Computed values

CuCmO2 (R-3m) | r2SCAN | volume per atom: 17 Å³/atom